Simulation summary

pristine (101̄0) face of GaN, ordered monolayer of the thiol C6H6S (R-SH → RS* + H*, R = phenyl, H* on a surface anion), 4.06 molecules per nm², 2 per cell by optB88-vdW on rev-vdW-DF2 geometries (remark: not checked against measurements) => reaction energy per molecule relative to the uncoated surface and gas-phase molecules (negative = favorable) -3.15 eV
Sr and Si co-doped wurtzite AlN (12.5% and 12.5% of cation sites, respectively), stress-free, one quasi-random Al36Sr6Si6N48 cell by LDA (remark: the same calculation in HSE06 missed its lab check) => computed E_g (counting any defect levels) 2.13 eV
β-Si3N4(0001) with 6.0 NH2 and 6.0 NH per nm², band of the antisymmetric N-H stretch of NH2 bonded to Hf (the lower in wavenumber of 2 such; one mode per cell) at the reacting site before the step N-HfCl(NH2)2* + NH3 → N-Hf(NH2)3* + HCl (earlier: HfCl4 binds at N-H and loses Cl as HCl, then NH3 replaces the grafted group's Cl with NH2, releasing HCl (twice)), 1.5 nm² cell by r2SCAN+rVV10 (remark: such values missed their lab check in r2SCAN+rVV10) => harmonic vibrational frequency 3501 cm-1, fundamental frequency in the Morse oscillator model 3343 cm-1, harmonic frequency with H replaced by D 2574 cm-1
amorphous In-Ga-Zn oxide (In:Ga:Zn = 10:1:1), O atom (bonded to 2 In and 1 Ga; to 3 In and 1 Ga without the defect; 3.10 Å from the defect) at interstitial H (charge -1; as H on metal; nearest metals In at 1.8 Å, In at 2.8 Å, Zn at 2.9 Å, Ga at 3.2 Å and In at 3.2 Å) by HSE06 on r2SCAN geometries (remark: such values missed their lab check; a learned potential made the glass; usually not the lowest form at this charge; includes a lasting rearrangement of the glass) => C_Q (e²qQ/h) of ¹⁷O 4.04 MHz